{"formula": "diamond (C)", "case": "Ir_C defect, defect charge of -1", "xc": "hybrid DFT (HSE06)", "remark": "from a small supercell, whose images affect the defect strongly; the force constants are rough", "stretching force constant between Ir and C (the nearest C) [eV/Å²]": 38.7, "stretching force constant between Ir and C (the 2nd to 4th nearest C) [eV/Å²]": 33.5}